Simulation summary

When intermetallic Hg3Bi2 (Pn-3m, cubic) (with the lattice vectors of Sn3Bi2) is calculated with PBEsol (remark: doubtful), the density of states within about 0.2 eV of the Fermi energy is 0.653 states/eV per atom.